Computed values

| crystal | space group | system | theory | remark | substitution energy [eV] |
|---|---|---|---|---|---|
| intermetallic TaIr | Pmma, no. 51 | Pb incorporated on the Ir sublattice (PbIr) (site 2 of 2), 1 out of 12 | OFR2 | doubtful: it includes the strain energy of another functional's geometry | 2.95 |
| ZnCN₂ | I-42d, no. 122 | Hg incorporated on the Zn sublattice (HgZn), 1 out of 12 | r2SCAN+D4 | - | 2.58 |
| AgAlO2 | Pna21 | Cd substituting for Ag, 1 in 8 | DFT (r2SCAN) | - | -0.73 |
| Sc₆SeS₅ | C2/m, no. 12 | P incorporated on the S sublattice (PS) (site 2 of 3), 1 out of 20 | MACE-MPA-0 (machine-learned potential) | - | 0.39 |